Simulation summary

DFT (PBE) predicts that Be4S3Te (space group P-43m) (remark: doubtful: it includes the strain energy of another functional's geometry) has an excess enthalpy over a mechanical mixture of F-43m BeTe and F-43m BeS of 76.63 meV/atom.

rSCAN predicts that Be4STe3 (space group P-43m) has an excess enthalpy over a mechanical mixture of F-43m BeTe and F-43m BeS of 73.33 meV/atom.